Au1 I6 Na1 in P-1; PET-OMAD-S (machine-learned potential); G_VRH 5.74 GPa; isotropic Young's modulus in the Voigt–Reuss–Hill (VRH) scheme 14.48 GPa; νH 0.261; longitudinal wave velocity of the polycrystalline aggregate 1.893 km s⁻¹; vt (polycrystal) 1.076 km s⁻¹; elastic Debye temperature θD 103.2 K
MgPd2Zn in Pm-3m; SevenNet-0 (machine-learned potential); G_VRH 21.46 GPa; isotropic Young's modulus in the Voigt–Reuss–Hill (VRH) scheme 60.68 GPa; highest Gamma-point phonon wavenumber of the calculated cell 261.3 cm⁻¹; energy difference ΔE with respect to the Fm-3m ordered configuration -9.905 meV per atom; νH 0.414
Al4 Ni1 Ti1 in P-1; MEAM (force field); G_VRH 43.49 GPa; isotropic Young's modulus in the Voigt–Reuss–Hill (VRH) scheme 116.1 GPa; highest Gamma-point phonon wavenumber of the calculated cell 420.9 cm⁻¹; energy difference ΔE with respect to the F222 ordered configuration -80.49 meV per atom; νH 0.334; longitudinal wave velocity of the polycrystalline aggregate 6.710 km s⁻¹
CdLi2SiTe4 in I-42m; vdW-DF-cx; G_VRH 9.39 GPa; isotropic Young's modulus in the Voigt–Reuss–Hill (VRH) scheme 25.41 GPa; C11 41.02 GPa; C12 30.18 GPa; C13 21.89 GPa